Computed values

r2SCAN + T-matrix and Boltzmann transport run on β-trisilicon tetranitride, C_{Si}, defect charge -2, C in a relaxed off-site position, scattering by free carriers excluded, 1e20 defects per cm³, at 300 K within the RTA (remark: this method missed its lab check on dopants that give free carriers; the defect's scattering is probably a little low; this method makes the pure crystal's conductivity far too high) finished: phonon frequency (below which 50% of the heat is carried) = 3.4 THz, phonon mean free path (below which 50% of the heat is carried) = 420 nm
rev-vdW-DF2 run on Sb_4 cluster on graphene, unreacted with the surface (remark: the same calculation in r2SCAN+rVV10 missed its lab check) finished: energy of the heaped or upright form less the flat-lying form = -1.75 eV
ωB97X-D3(BJ) run on gaseous AlF3, name: aluminium trifluoride finished: zero-point energy = 0.210 eV
r²SCAN run on a-InGaZnO₄ at a low density of 5.53 g/cm³, O atom (bonded to 2 In, 1 Ga and 1 Zn at 2.00 to 2.16 Å), pristine structure from quench run 6 (remark: such values missed their lab check; a learned potential made the glass) finished: quadrupole coupling C_Q of ¹⁷O = -3.04 MHz, field-gradient asymmetry η = 0.28
PBEsol ΔSCF on r2SCAN+rVV10 geometries run on hydroxylated monoclinic HfO2(-111), with 2.3 terminal OH and 2.3 bridging OH per nm², C atom (in C4H11HfN2; bonded to 2 H, N and Hf) of the adsorbed product of the step O-Hf(NMe2)3* → O-Hf(NMe2)(NMeCH2)* + HNMe2 (earlier: Hf(NMe2)4 binds at O-H and loses NMe2 as HNMe2), coverage 0.76 per nm² (remark: its lab check passed, but had no case like this; the product may have lower forms) finished: core-level C 1s binding energy (from the vacuum level of the adsorbate-free surface, calibrated to one measured line) = 288.67 eV
PBEsol ΔSCF on r2SCAN geometries run on sapphire (aluminum(III) oxide), Os_{Al}, charge -1, atom: O with 3 Al at 1.79 to 1.93 Å and 1 Os at 2.09 Å, 2.1 Å from the defect (remark: such values missed their lab check) finished: core-level O 1s binding-energy shift (relative to the perfect crystal) = -0.79 eV
r2SCAN+rVV10 run on atomic Cl adsorbed on fluorinated wurtzite ZnO(0001), with 5.6 bridging F per nm², surface coverage 0.92 /nm² (remark: a self-trapped state could be lower; the gap nearly closes, so it's sensitive to the cell and method; the slab has an unscreened polarization field; a bond of the surface opens) finished: net Bader charge on the adsorbate = -0.62 e, vacuum level shift on adsorption = 0.52 eV, magnitude of the adsorbate's Hirshfeld spin moment = 0.00 μB
r2SCAN+rVV10 run on pristine TiN(100), reaction Si(nPr)(OMe)3 → Si(nPr)(OMe)2* + OMe* (Si(nPr)(OMe)3 = trimethoxy(propyl)silane), 1.16 nm² surface unit cell (remark: not checked against measurements) finished: reaction energy (from the separated reactants to the adsorbed products) = -1.97 eV
r2SCAN-D4//ωB97X-D3(BJ) run on dissociative attachment of a free electron to TiCl₂(NH₃) (gas phase, products TiCl(NH₃)⁻ and Cl) (remark: not checked against measurements) finished: thermochemical threshold energy at 0 K = 4.50 eV
r2SCAN+rVV10//rev-vdW-DF2 run on reaction Mo((CH3)3CNH)(NH3)* → Mo((CH3)3CNH)(NH2)* + H* on Mo/N-terminated β-Mo2N(001) (remark: this method puts whole depositions too far uphill; the program warned about an electronic state) finished: reaction energy (each species adsorbed separately) = -1.20 eV
B2GP-PLYP-D3(BJ)//ωB97X-D3(BJ) run on unimolecular gas-phase decomposition of Fe(C₄H₆)(CO) to Fe(C₄H₆) + CO, ligand: butadiene (remark: not checked against measurements) finished: bond dissociation energy at 0 K = 1.96 eV
B2GP-PLYP-D3(BJ)//ωB97X-D3(BJ) run on the gas-phase dissociative electron attachment e⁻ + MoMe3 → MoMe2 + CH3⁻ (remark: not checked against measurements) finished: thermochemical threshold energy at 0 K = 2.53 eV
r2SCAN-D4//ωB97X-D3(BJ) run on the gas-phase dissociative electron attachment e⁻ + Ta(NEt2)3 → Ta(NEt2)2⁻ + NEt2 (remark: not checked against measurements; a ground state's spin is unsure) finished: thermochemical threshold energy at 0 K = 3.36 eV
harmonic transition-state theory on r2SCAN+rVV10//rev-vdW-DF2 run on *RhCl(CO)₂ + *AlI₃ → *AlClI₃ + *Rh(CO)₂ on the mixed Al/Rh-terminated RhAl(110) surface (remark: the same calculation in rev-vdW-DF2 missed its lab check on barriers; close to its periodic image, so may depend on the cell's size; no saddle, as the path falls straight to the products) finished: log10 of the forward rate constant in s⁻¹ (200 °C, per site at unit coverages) = -12.1, log10 of the forward rate constant in s⁻¹ (300 °C, per site at unit coverages) = -7.7, log10 of the forward rate constant in s⁻¹ (400 °C, per site at unit coverages) = -4.7, log10 of the backward rate constant in s⁻¹ (300 °C, per site at unit coverages) = -11.1
HSE06 run on amorphous InZnO_x (In/Zn = 1/1), O vacancy (charge +1; the missing O was bonded to 3 In and 1 Zn; nearest metals Zn at 1.8 Å, In at 2.1 Å, In at 2.1 Å, In at 2.9 Å and In at 3.1 Å) (remark: not checked against measurements; a learned potential made the glass; it may ionize in a larger cell) finished: energy relative to the mean of the two neighbouring charge states (positive if this form is never stable) = 0.30 eV
r²SCAN run on Co on the Al site at the Σ3 (112)[11̄0] symmetric tilt grain boundary of CsCl-type RuAl, solute coverage 1.15 atoms/nm² (remark: the functionals differ on the solute's moment) finished: magnetic moment of the Co solute = 1.86 μB
r2SCAN + T-matrix and Boltzmann transport run on rock salt magnesium monoxide, B_{Mg}, off-centre B configuration, q = -1, n_def = 1 × 10^20 cm^-3, phonon–electron scattering omitted (remark: this method missed its lab check on dopants that give free carriers) finished: mean phonon-defect scattering rate from the mass change alone (2 THz) = 0.026 ns⁻¹, mean phonon-defect scattering rate from the mass change alone (3 THz) = 0.13 ns⁻¹, mean phonon-defect scattering rate from the mass change alone (4 THz) = 0.43 ns⁻¹, mean phonon-defect scattering rate from the mass change alone (6 THz) = 2.2 ns⁻¹, mean phonon-defect scattering rate from the mass change alone (8 THz) = 8.9 ns⁻¹, mean phonon-defect scattering rate from the mass change alone (12 THz) = 15 ns⁻¹
detailed balance with unit sticking on rev-vdW-DF2 run on SiHF₃ on W(110) (remark: this method missed its lab check on binding energies; some starts fell apart, so it may be short-lived) finished: log10 of the desorption rate constant in s⁻¹ (200 °C) = 13.3, log10 of the desorption rate constant in s⁻¹ (300 °C) = 13.5, log10 of the desorption rate constant in s⁻¹ (400 °C) = 13.7
r2SCAN ΔSCF on r2SCAN+rVV10 geometries run on α-cristobalite SiO2(101) with 4.9 single silanols per nm², N atom (in C6H20InN3; bonded to 2 C and In; accepting an H bond from O) of reacted In(NMe2)3 (turned into C6H20InN3 (with H2 from the slab, on O)), coverage 0.61 per nm² (remark: not checked against measurements; other products may be lower) finished: core-level N 1s binding-energy shift (relative to N bonded to 2 C and In in gaseous In(NMe2)3) = 0.86 eV, initial-state part of the N 1s shift (relative to N bonded to 2 C and In in gaseous In(NMe2)3) = 1.39 eV, final-state (screening) part of the N 1s shift (relative to N bonded to 2 C and In in gaseous In(NMe2)3) = -0.53 eV
r2SCAN-D4//ωB97X-D3(BJ) run on gas-phase ligand exchange Ir(acac)(cod) + AlH3 → IrH(cod) + AlH2(acac), acac: acetylacetonate, cod: 1,5-cyclooctadiene (remark: not checked against measurements) finished: reaction enthalpy at 298 K = -66.7 kJ/mol
PBEsol ΔSCF on HSE06 geometries run on Si₄O₅N₂ layer on the (001) surface of silicon, O atom (bonded to 2 Si at 1.64 to 1.67 Å with an angle of 119°; 0.3 Å from the defect's centre; 1.3 Å into the amorphous Si4O5N2 from the interface) at an N vacancy (charge +1; 1.0 Å into the amorphous Si4O5N2 from the interface) in a stack (remark: atoms' shifts narrowly missed their lab check; one small model of the interface; atoms move off their sites) finished: core-level O 1s binding-energy shift (relative to the same atom without the defect) = 1.22 eV, initial-state part of the O 1s shift (relative to the same atom without the defect) = 0.60 eV, final-state (screening) part of the O 1s shift (relative to the same atom without the defect) = 0.62 eV
r2SCAN+rVV10 run on pristine Rh(111) surface, reaction AlMe3 → AlMe2* + Me* (dissociative adsorption), surface cell area 0.99 nm² (remark: r2SCAN+rVV10's magnetism here may be an artefact) finished: Al-C distance at the transition state (a bond that the reaction breaks) = 2.50 Å, lower bound on the transition state's imaginary frequency = 66 cm-1
transition-state theory on r2SCAN+rVV10 run on pristine InP(110), reaction SiH4(g) → SiH3* + H* (dissociative adsorption; SiH3 goes to the P atom and H to the In atom) at two top atoms that surface each other across a trough (bare In and bare P), 1.47 nm² surface cell (remark: this method missed its lab check on barriers) finished: log10 of the rate of crossing the barrier in s⁻¹ (from the gas at 1 Torr, per free site, 400 °C) = 1.5, log10 of the rate of crossing the barrier in s⁻¹ (from the gas at 1 Torr, per free site, 550 °C) = 1.7, log10 of the rate of crossing the barrier in s⁻¹ (from the gas at 1 Torr, per free site, 700 °C) = 1.8, log10 of the rate constant of crossing the barrier in s⁻¹ (from the adsorbed state, 400 °C) = 8.0, log10 of the rate constant of crossing the barrier in s⁻¹ (from the adsorbed state, 550 °C) = 8.5, log10 of the rate constant of crossing the barrier in s⁻¹ (from the adsorbed state, 700 °C) = 8.8
HSE06 run on zinc blende SiGe in No. 216, nearest-neighbor P_{Ge}–V_{Si} pair, an ordered alloy, charge 0, spin 1/2, about Cs symmetry, nucleus: Si with 4 Ge at 2.40 to 2.41 Å, 6.1 Å from the atom with the most spin, mean of 2 alike (remark: the isotropic part lacks core polarization) finished: principal ²⁹Si hyperfine value (smallest in size) = -9.04 MHz, principal ²⁹Si hyperfine value (middle in size) = -9.54 MHz, principal ²⁹Si hyperfine value (largest in size) = -16.5 MHz
PBE0-D3(BJ)//ωB97X-D3(BJ) run on gas-phase electron-impact dissociative ionization BeS + e⁻ → S⁺ + Be + 2e⁻ (remark: not checked against measurements) finished: thermochemical threshold energy at 0 K = 13.79 eV
HSE06-D3(BJ)//r2SCAN+rVV10 run on amorphous TiO₂ film surface with an areal OH density of 4.1/nm², bis(tert-butylimido)bis(dimethylamido)molybdenum adsorbed, 1.46 nm² surface unit cell (remark: not checked against measurements; one patch of a glass that a learned potential made) finished: molecular adsorption energy (negative if bound) = -1.82 eV
r2SCAN+rVV10//rev-vdW-DF2 run on reaction Ru(cymene)* + O* → Ru(cyclo[C(C(CH3)2)CHCHC(CH3)CHCH])* + OH* on Ru(10-11), cymene: p-cymene (remark: the same calculation in rev-vdW-DF2 missed its lab check; the barrier may be too low, as DFT didn't follow the whole path) finished: activation barrier from the separately adsorbed reactants = 1.56 eV
r²SCAN run on SnNi₃ in No. 59, structure optimized with r2SCAN, axes chosen so that b > c > a finished: ballistic conductance per area (across the (111) plane) = 0.751 ×10¹⁵ S/m²
HSE06 (partly with r2SCAN force constants) + T-matrix and Boltzmann transport run on wurtzite AlN in P63mc, H on N's site, neutral, H relaxed off the site, like an interstitial beside a vacancy, 1e20 defects/cm³, averaged over directions (remark: the same calculation in r2SCAN missed its lab check) finished: reduction of the lattice thermal conductivity at 300 K = 61 %, added thermal resistivity at 300 K = 4.6 m K/kW
LAK on r2SCAN geometries run on amorphous phase of In-Ga-Zn-O with 4:2:3 cation stoichiometry, Zn atom (bonded to 5 O; to 4 O without the defect; 3.64 Å from the defect) at interstitial H (charge -1; as H on metal; nearest metals In at 1.7 Å, In at 2.1 Å, Zn at 2.9 Å, Ga at 3.0 Å and In at 3.1 Å) (remark: such values missed their lab check; a learned potential made the glass; usually not the lowest form at this charge) finished: quadrupole coupling C_Q of ⁶⁷Zn = 20.4 MHz
HSE06-D3(BJ)//r2SCAN+rVV10 run on (011̄2) InF₃, reaction In* + 3 F* + 3 C2H6(g) → In vacancy + In(C2H5)3(g) + 3 HF(g) at a top In atom (originally bonded to 6 F), surface unit cell of 1.17 nm² (remark: r2SCAN+rVV10 missed its lab check on which materials etch) finished: overall reaction energy per atom removed = 7.40 eV
RPBE//rev-vdW-DF2 run on CH₃CO* → CH₂CO* + H* on Ir(111) (remark: not checked against measurements) finished: reaction energy (each species adsorbed separately) = 0.49 eV